[r2SCAN+rVV10 on rev-vdW-DF2 geometries] pristine m-WO3(001), ordered monolayer of the phosphonic acid C12H27O3P (R-PO(OH)2 → RPO3H* + H*, R = dodecyl, H* on a surface anion), packing density 3.69 molecules/nm², 2 per supercell (remark: not checked against measurements; protons moved, so the layer isn't quite the equation's product): grafting energy per molecule from the vapour onto the ungrafted surface (favourable when negative) = -2.93 eV
[rev-vdW-DF2] the reaction Hacac* → acac* + H* on Al/Ir-terminated IrAl(110), Hacac: acetylacetone (enol), acac: acetylacetonate: dTS(O-H), breaking bond = 1.21 Å, magnitude of the TS imaginary frequency with the slab atoms held fixed = 1110 1/cm, net QTAIM charge on the adsorbate in the transition state = -1.17 e, zero-point vibrational energy correction to the forward reaction barrier = -0.16 eV
[transition-state theory on r2SCAN+rVV10] clean cobalt (0001) surface, reaction BuSH → SBu* + H* (by S-H scission; BuSH = butanethiol), 10 Pa gas pressure, 0.84 nm² cell (remark: this method missed its lab check on sticking probabilities): Arrhenius activation energy Ea with the adsorbed state as initial state, T = 250 °C = 0.22 eV, log10 of the pre-exponential factor for the reaction from the adsorbed state in s⁻¹ at 250 °C = 12.4, lg(k/s⁻¹) for the reaction starting from the adsorbed state, 250 °C = 10.3, log10 kr (reverse reaction, kr in s⁻¹) at 250 °C = -0.4, log10 of the reaction probability at 250 °C = 0.0
[r2SCAN+rVV10] GaN(0001) with co-adsorbed H on surrounding sites, reaction NH2* + H* → NH3(g) (recombinative desorption) at two neighbouring top atoms (Ga-NH2 and Ga-H), θ(H) = 3/4, in-plane cell area 1.05 nm² (remark: the surface rearranged as it relaxed): Bader partial charge of the reacting hydrogen atom at the transition state = 0.12 e, Bader partial charge of the reacting nitrogen atom at the transition state = -1.21 e
[r2SCAN meta-GGA] NiSi2 [Fm-3m], Li on Ni's site (remark: not checked against measurements): isotropic elastic dipole (positive for lattice expansion) = 4.6 eV
[harmonic transition-state theory on RPBE//rev-vdW-DF2] the reaction CH3CH(CH3)NCH* → CH3C(CH3)NCH* + H* on Si-terminated CoSi2(111): log10 of the rate constant of the forward reaction in s⁻¹ at 200 °C = 0.8, log10 of the rate constant of the forward reaction in s⁻¹ at 300 °C = 2.9, log10 of the rate constant of the forward reaction in s⁻¹ at 400 °C = 4.3, log10 of the reverse reaction rate per site in s⁻¹ at unit coverages and 300 °C = 4.3
[r2SCAN meta-GGA] AlN [P63mc], slip by 1/3[-12-10] on (10-10), between atomic planes 0.90 Å apart, between its closer planes (remark: not checked against measurements): γus (normal relaxation only) = 4248 mJ/m², position of the unstable stacking fault as a fraction of the slip vector (normal relaxation only) = 0.5, τ_max (relaxed only along the normal) = 56.06 GPa
[r2SCAN+rVV10] freestanding Hf0.5Zr0.5O2 membrane with (101) faces and 5 cation layers, derived from the tetragonal P42/nmc polymorph, indexed using lattice parameters 3.6, 3.6 and 5.2 Å, Hf planes alternating with Zr planes, 4 O-to-NH exchange(s) per 45 Å² on each of the two surfaces (remark: not checked against measurements): tensile (+) or compressive (−) surface stress along the cell's 7.16 Å axis = 3.43 N/m, τ⊥ (surface stress normal to the 7.16 Å cell edge, tension positive) = 3.68 N/m, shear surface stress abs(f12) (axis 1 along the 7.16 Å lattice vector) = 0.98 N/m
[transition-state theory on r2SCAN+rVV10] clean ruthenium (0001) surface, reaction Ru(EtCp)(dmpd) → C14H19Ru* + H* (by C-H scission; Ru(EtCp)(dmpd) = (2,4-dimethylpentadienyl)(ethylcyclopentadienyl)ruthenium), 10 Pa gas pressure, 1.01 nm² cell (remark: this method missed its lab check on sticking probabilities; a lower path may exist): log10 kr (reverse reaction, kr in s⁻¹) at 250 °C = 4.8, log10 of the reaction probability at 250 °C = 0.0
[HSE06 hybrid DFT] N dangling bond (backed by two Si and one Ga) near the interface of Si3N4 on the polar faces of Al0.25Ga0.75N, 1.1 Å into the amorphous Si3N4 from interface 1, the metal face, (0001), of Al0.25Ga0.75N against Si3N4 (remark: one site in one model; shallow levels aren't counted): equilibrium charge state with EF = E_VBM of Al0.25Ga0.75N = 1 e, stable charge q at the Al0.25Ga0.75N conduction-band edge Fermi level position = -1 e
[r2SCAN+rVV10] C2/m β-Ga2O3 as a free-standing (010) film of 10 cation layers, 3 adsorbed HF per face per 69 Å² surface unit cell, indices based on a 12.2 × 3.0 × 5.8 Å unit cell (remark: not checked against measurements): (d_1,2 − d_bulk)/d_bulk for cation planes numbered from the surface (mean over both sides of the slab) = -6.7 %, (d_2,3 − d_bulk)/d_bulk for cation planes numbered from the surface (mean over both sides of the slab) = 3.6 %, (d_3,4 − d_bulk)/d_bulk for cation planes numbered from the surface (mean over both sides of the slab) = -1.4 %, (d_4,5 − d_bulk)/d_bulk for cation planes numbered from the surface (mean over both sides of the slab) = 0.8 %, (d_5,6 − d_bulk)/d_bulk for cation planes numbered from the surface (mean over both sides of the slab) = -0.8 %
[ωB97M-V//ωB97X-D3(BJ)] addition channel of the gas-phase OsO4 + H2 reaction leading to OsH(O)3(OH) (remark: not checked against measurements; a species has a lower, rearranged form): 298 K reaction enthalpy = 55.2 kJ mol⁻¹, ΔGr at 1 bar and 100 °C = 92.0 kJ mol⁻¹, ΔGr at 1 bar and 200 °C = 102.3 kJ mol⁻¹, ΔGr at 1 bar and 300 °C = 112.8 kJ mol⁻¹, ΔGr at 1 bar and 400 °C = 123.4 kJ mol⁻¹
[PBEsol ΔSCF on r2SCAN geometries] α-quartz SiO2 [P3221], Al on Si's site next to C on O's site, charge +3, atom: Al with 4 O at 1.67 to 1.94 Å and 1 Si at 2.63 Å, part of the defect (remark: such values missed their lab check, which had only other elements): ΔEB(Al 2p) relative to Al_Si (q = -1) = 5.21 eV
[HSE06 hybrid DFT] interstitial molecular O2 in amorphous indium zinc oxide (In:Zn = 1:2), average over sites adjacent to voids (remark: a learned potential made the glass; not checked against measurements, and a related check on crystals missed): effective U of the defect = 0.41 eV
[LAK on r2SCAN geometries] amorphous InGaZnO4 of low density (5.53 g/cm³), O atom (bonded to 1 Ga and 2 Zn; 3.23 Å from the defect) at an O vacancy (charge +2; the missing O was bonded to 1 In, 1 Ga and 1 Zn; nearest metals Ga at 1.8 Å, Zn at 1.8 Å, In at 2.2 Å, Zn at 2.8 Å and Zn at 3.3 Å) (remark: such values missed their lab check; a learned potential made the glass): ¹⁷O quadrupolar coupling constant C_Q = 4.14 MHz
[optB88-vdW//rev-vdW-DF2] the reaction Al(CH3)F* → AlF* + CH3* on Al-terminated Al3Ti(110) (remark: the same calculation in rev-vdW-DF2 missed its lab check; the top lies below the separated reactants or products): reaction barrier measured from the adsorbed reactant = 0.54 eV
[PBEsol on r2SCAN geometries] Si(111):H (1 H per top Si) after H → Cl exchange at 7.8 sites/nm², recoil ejection of Cl from the surface, PKA: outermost Cl with 1 Cl–Si bond to the surface, direction: outward normal, cell: 1.15 nm², temperature: 0 K (remark: the same calculation in r2SCAN missed its lab check on differences between elements' cohesive energies): rigid dissociation energy for loss of neutral Cl (no atoms relaxed) = 4.29 eV
[ωB97X-D3(BJ)] gaseous SiF2Br, name: bromodifluorosilyl radical: zero-point energy EZP = 0.187 eV
[RPBE//rev-vdW-DF2] reaction Rh(EtCp)(chd)* + O* → Rh(cyclo[CH2CHCHCHCHCH])(EtCp)* + OH* on Rh(111), chd: 1,3-cyclohexadiene: reaction barrier referenced to the separately adsorbed reactants = 1.51 eV
[rev-vdW-DF2] atomic C on C-precovered Mo(321) (9.0 C/nm²), lateral cell area: 1.11 nm² (remark: this method missed its lab check on clean surfaces; the surface itself rearranges; the layer rearranges into a higher form than its reference, and a lower one may exist; the search may have missed a lower arrangement of the layer; may include a further rebuilding of the surface): E_form using CH4 gas and H2 gas as references = 1.67 eV, adsorption energy difference from the bare surface (positive if weaker) = 0.68 eV
[harmonic transition-state theory on rev-vdW-DF2] conversion of surface-bound WO2Cl2 and AlH3 into surface-bound AlH3Cl and WO2Cl on W(110) (remark: this method missed its lab check on barriers): log10 of the reverse reaction rate per site in s⁻¹ at unit coverages and 300 °C = -2.7
[r2SCAN+rVV10] polar orthorhombic (Pca21) ZrO2 with Ca on 3.12% of the cation sites and compensating vacancies on 1.56% of the O sites, (001) film at -1% biaxial strain, one quasi-random Zr31CaO63 cell: Bader charge of Ca (average) = 1.58 e, Bader charge of Zr (average) = 2.68 e, Bader charge of O (average) = -1.35 e
[optB88-vdW//rev-vdW-DF2] CH2CNH* → CH2CN* + H* on Ni/Si-terminated NiSi(111) (remark: not checked against measurements): reaction energy relative to isolated adsorbed species, without coadsorbate interactions = -0.27 eV
[HSE06 hybrid DFT] cubic BAs [F-43m], interstitial Ti (remark: a lower state may be missing; a charge may not be stable; this method missed its lab check): highest stable charge state = 2 e
[one-shot HSE06 on r2SCAN+rVV10 orbitals and geometries] a free-standing (001) film of 6 cation layers cut from monoclinic (P21/c) ZrO2, 1×2 cell, bare (remark: not checked against measurements): surface energy σ (mean of both faces) = 1.4 J/m², E_rel (reference: bulk monoclinic P21/c) = 380.7 meV per cation
[r2SCAN ΔSCF on r2SCAN+rVV10 geometries] bare TiN(100), C atom (bonded to 3 H and Si; one of 3 alike) of intact adsorbed SiMe3(OMe), coverage 0.86 per nm² (remark: its lab check passed, but had no case like this; the hole is probably overscreened in this small cell): binding energy Eb of the carbon 1s level with respect to the Fermi energy after calibration to one experimental line = 285.75 eV
[r2SCAN with semicore states] a-InGaZnO (In:Ga:Zn = 2:3:1), O atom (bonded to 1 In, 1 Ga and 1 Zn at 1.86 to 2.04 Å), defect-free, melt-quenched sample 2 (remark: such values missed their lab check; a learned potential made the glass): ¹⁷O quadrupolar coupling constant C_Q = 4.91 MHz
[PBE0-D3(BJ)//ωB97X-D3(BJ)] the gas-phase reaction MoOF4 + SiH(OSiH3)3 → MoH(O)F3 + SiF(OSiH3)3, second reactant: a molecular model of a hydride; surface modeled: silica (remark: not checked against measurements): 298 K reaction enthalpy = -41.1 kJ mol⁻¹
[ωB97X-D3(BJ)] the transition state of the gas-phase protolysis SiHCl3 + HCl → SiCl4 + H2, singlet path: imaginary-mode wavenumber (magnitude) = 980 1/cm, length of the additional Si-H bond between the two reactants = 1.80 Å, order of the additional silicon-hydrogen bond between the two reacting species from Mayer analysis = 0.21, net charge of the first reactant fragment from Hirshfeld population analysis = 0.09 e
[RPBE] AuAl2 [Fm-3m], off-center O on Al's site (remark: not checked against measurements; a host atom left its site as it relaxed): formation energy relative to the most stable O site in the extreme Au-rich limit, where a native defect has zero formation energy = 0.91 eV, formation energy relative to the most stable O site in the extreme Al-rich limit, where a native defect has zero formation energy = 2.29 eV, formation energy relative to the most stable O site, at the midpoint of the chemical potential range = 1.29 eV
[r2SCAN meta-GGA] GeSi3 [P-4m2, No. 115], Ti_{Si}, ordered alloy, 2g site coordinated by 2 Si and 2 Ge, mean distance 2.38 Å (remark: may be far off, from a poor partition): Bader charge of the Ti atom in charge state 0 = 1.31 e
[DLPNO-CCSD(T)/CBS//B3LYP-D4 plus ωB97M-V/SMD solvation] formation of GaBr(OH)2(H2O) and SbH3 from HBr and Ga(OH)2(SbH2)(H2O) in aqueous solution, pure water as a continuum only, non-dissociated solutes at 1 mol/L (remark: checked against only a few measurements): Gibbs free energy change for the reaction at 25 °C = -68.1 kJ mol⁻¹